Crystal & Case & Theory & Average O–Ga bond length over 3 bonds to the defect O [Å] \\
\hline
gallium nitride GaN & Ga vacancy paired with an O dopant on a N site (VGa–ON), charge state -2, Cs symmetry & PBEsol at r2SCAN's lattice & 1.905 \\